DFT results

Task: estimate the r²SCAN result for CeCrPO (P4/nmm).
Answer: Vzz at the O nucleus 0.68 ×10²¹ V/m², electric field gradient asymmetry η at the oxygen nucleus 0.03, absolute value of eQV_zz/h at the oxygen nucleus 0.424 MHz and frequency of the uppermost O NQR line 0.127 MHz

Q: What does r²SCAN give for LaCuAu4In2 (R-3m)?
A: The Vzz at the La nucleus is 1.54 ×10²¹ V/m², the electric field gradient asymmetry η at the lanthanum nucleus is 0.00, the absolute value of eQV_zz/h at the lanthanum nucleus is 7.68 MHz, the frequency of the uppermost La NQR line is 1.65 MHz, the Vzz at the Cu nucleus is 1.54 ×10²¹ V/m² and the electric field gradient asymmetry η at the copper nucleus is 0.00.

Task: estimate the r²SCAN result for trigonal Pb₃Zn₃V₂PoO₁₄ (#150).
Answer: Vzz at the Pb nucleus -32.5 ×10²¹ V/m², electric field gradient asymmetry η at the lead nucleus 0.55, Vzz at the Zn nucleus -4.77 ×10²¹ V/m², electric field gradient asymmetry η at the zinc nucleus 0.72, absolute value of eQV_zz/h at the zinc nucleus 14.1 MHz and frequency of the uppermost Zn NQR line 3.90 MHz

Task: estimate the r²SCAN result for rhombohedral Y₂ScInS₆ (#146).
Answer: Vzz at the Sc nucleus -0.025 ×10²¹ V/m², electric field gradient asymmetry η at the scandium nucleus 0.00, absolute value of eQV_zz/h at the scandium nucleus 0.131 MHz, frequency of the uppermost Sc NQR line 0.028 MHz, Vzz at the In nucleus 1.86 ×10²¹ V/m² and electric field gradient asymmetry η at the indium nucleus 0.00

Q: What does r²SCAN give for BaHg4 (I4/mmm)?
A: The Vzz at the Ba nucleus is -4.77 ×10²¹ V/m², the electric field gradient asymmetry η at the barium nucleus is 0.00, the absolute value of eQV_zz/h at the barium nucleus is 27.2 MHz and the frequency of the uppermost Ba NQR line is 13.6 MHz.

Q: What does r²SCAN give for Ca4Cu2Zn3 (C2/m)?
A: The Vzz at the Cu nucleus is 3.11 ×10²¹ V/m², the electric field gradient asymmetry η at the copper nucleus is 0.15, the absolute value of eQV_zz/h at the copper nucleus is 16.5 MHz and the frequency of the uppermost Cu NQR line is 8.30 MHz.

Task: estimate the r²SCAN result for hexagonal HoCo₃Ga₂ (#191).
Answer: Vzz at the Ga nucleus -9.92 ×10²¹ V/m², electric field gradient asymmetry η at the gallium nucleus 0.82, absolute value of eQV_zz/h at the gallium nucleus 41.0 MHz and frequency of the uppermost Ga NQR line 22.7 MHz

Task: estimate the r²SCAN+rVV10 result for trigonal SiAs₄Te₇ (#164).
Answer: Vzz at the Si nucleus 0.47 ×10²¹ V/m² and electric field gradient asymmetry η at the silicon nucleus 0.00

Q: What does r²SCAN give for monoclinic YIrO₅ (#15)?
A: The Vzz at the Y nucleus is 8.64 ×10²¹ V/m² and the electric field gradient asymmetry η at the yttrium nucleus is 0.44.

Task: estimate the r²SCAN+rVV10 result for monoclinic RbAgYCl₆ (#5).
Answer: Vzz at the Y nucleus -4.34 ×10²¹ V/m² and electric field gradient asymmetry η at the yttrium nucleus 0.40

Task: estimate the r²SCAN result for tetragonal CaPt₃P (#129).
Answer: Vzz at the Ca nucleus 1.24 ×10²¹ V/m², electric field gradient asymmetry η at the calcium nucleus 0.00, absolute value of eQV_zz/h at the calcium nucleus 1.22 MHz, frequency of the uppermost Ca NQR line 0.262 MHz, Vzz at the P nucleus -1.80 ×10²¹ V/m² and electric field gradient asymmetry η at the phosphorus nucleus 0.00

Q: What does r²SCAN+rVV10 give for triclinic C₈H₂₀N₁₄Ni (#2)?
A: The Vzz at the Ni nucleus is 2.79 ×10²¹ V/m², the electric field gradient asymmetry η at the nickel nucleus is 0.17, the absolute value of eQV_zz/h at the nickel nucleus is 10.9 MHz and the frequency of the uppermost Ni NQR line is 5.49 MHz.

Q: What does r²SCAN give for monoclinic BaScO(AsO₄) (#15)?
A: The Vzz at the Ba nucleus is 14.1 ×10²¹ V/m², the electric field gradient asymmetry η at the barium nucleus is 0.98, the absolute value of eQV_zz/h at the barium nucleus is 80.6 MHz, the frequency of the uppermost Ba NQR line is 46.3 MHz, the Vzz at the Sc nucleus is -13.5 ×10²¹ V/m² and the electric field gradient asymmetry η at the scandium nucleus is 0.30.

Q: What does r²SCAN give for tetragonal Co₂Ni₃ (#139)?
A: The Vzz at the Co nucleus is -2.24 ×10²¹ V/m², the electric field gradient asymmetry η at the cobalt nucleus is 0.00, the absolute value of eQV_zz/h at the cobalt nucleus is 22.8 MHz and the frequency of the uppermost Co NQR line is 4.88 MHz.

Q: What does r²SCAN give for monoclinic Zr₂Ir₂Ga (#15)?
A: The Vzz at the Zr nucleus is 4.02 ×10²¹ V/m², the electric field gradient asymmetry η at the zirconium nucleus is 0.93, the absolute value of eQV_zz/h at the zirconium nucleus is 17.1 MHz, the frequency of the uppermost Zr NQR line is 4.58 MHz, the Vzz at the Ga nucleus is 3.98 ×10²¹ V/m² and the electric field gradient asymmetry η at the gallium nucleus is 0.66.

Q: What does r²SCAN give for tetragonal ScPdPtCu (#119)?
A: The Vzz at the Sc nucleus is -1.96 ×10²¹ V/m², the electric field gradient asymmetry η at the scandium nucleus is 0.00, the absolute value of eQV_zz/h at the scandium nucleus is 10.4 MHz, the frequency of the uppermost Sc NQR line is 2.23 MHz, the Vzz at the Pd nucleus is 10.8 ×10²¹ V/m² and the electric field gradient asymmetry η at the palladium nucleus is 0.00.

Task: estimate the r²SCAN+rVV10 result for rhombohedral La₈Ir₃PdTe₄ (#166).
Answer: Vzz at the Pd nucleus -2.51 ×10²¹ V/m², electric field gradient asymmetry η at the palladium nucleus 0.00, absolute value of eQV_zz/h at the palladium nucleus 40.0 MHz and frequency of the uppermost Pd NQR line 12.0 MHz

Q: What does r²SCAN give for rhombohedral Sc₄NiRh₂Pt (#166)?
A: The Vzz at the Ni nucleus is 0.43 ×10²¹ V/m², the electric field gradient asymmetry η at the nickel nucleus is 0.00, the absolute value of eQV_zz/h at the nickel nucleus is 1.69 MHz, the frequency of the uppermost Ni NQR line is 0.846 MHz, the Vzz at the Rh nucleus is -0.45 ×10²¹ V/m² and the electric field gradient asymmetry η at the rhodium nucleus is 0.00.

Q: What does r²SCAN+rVV10 give for orthorhombic LiTl₂CuTe₂ (#72)?
A: The Vzz at the Cu nucleus is -0.33 ×10²¹ V/m², the electric field gradient asymmetry η at the copper nucleus is 0.27, the absolute value of eQV_zz/h at the copper nucleus is 1.76 MHz, the frequency of the uppermost Cu NQR line is 0.891 MHz, the Vzz at the Te nucleus is -8.97 ×10²¹ V/m² and the electric field gradient asymmetry η at the tellurium nucleus is 0.47.

Task: estimate the r²SCAN+rVV10 result for monoclinic AgIn₅Te₈ (#5).
Answer: Vzz at the Ag nucleus 1.18 ×10²¹ V/m² and electric field gradient asymmetry η at the silver nucleus 0.12

Task: estimate the r²SCAN result for LaIrP2 (R-3m).
Answer: Vzz at the La nucleus 5.75 ×10²¹ V/m², electric field gradient asymmetry η at the lanthanum nucleus 0.00, absolute value of eQV_zz/h at the lanthanum nucleus 28.6 MHz, frequency of the uppermost La NQR line 6.14 MHz, Vzz at the P nucleus -1.00 ×10²¹ V/m² and electric field gradient asymmetry η at the phosphorus nucleus 0.00

Task: estimate the r²SCAN result for hexagonal BaAgZn (#187).
Answer: Vzz at the Ba nucleus -3.68 ×10²¹ V/m², electric field gradient asymmetry η at the barium nucleus 0.00, absolute value of eQV_zz/h at the barium nucleus 21.0 MHz, frequency of the uppermost Ba NQR line 10.5 MHz, Vzz at the Ag nucleus 9.37 ×10²¹ V/m² and electric field gradient asymmetry η at the silver nucleus 0.00

Q: What does r²SCAN give for orthorhombic MgInGa₄ (#71)?
A: The Vzz at the Mg nucleus is -0.96 ×10²¹ V/m², the electric field gradient asymmetry η at the magnesium nucleus is 0.22, the absolute value of eQV_zz/h at the magnesium nucleus is 4.60 MHz, the frequency of the uppermost Mg NQR line is 1.37 MHz, the Vzz at the In nucleus is -9.67 ×10²¹ V/m² and the electric field gradient asymmetry η at the indium nucleus is 0.44.

Q: What does r²SCAN give for orthorhombic Y₄Pd₃Ga (#25)?
A: The Vzz at the Ga nucleus is 5.46 ×10²¹ V/m², the electric field gradient asymmetry η at the gallium nucleus is 0.29, the absolute value of eQV_zz/h at the gallium nucleus is 22.6 MHz and the frequency of the uppermost Ga NQR line is 11.5 MHz.